Crystal; Symmetry; System; Method; Em(V_Ca) along the lowest-barrier path (MLIP) [eV]
BaCaGe; Pnma; ion: Ca, by: vacancy, directions: 1; a learned potential (on structures that it relaxed and DFT didn't); 1.11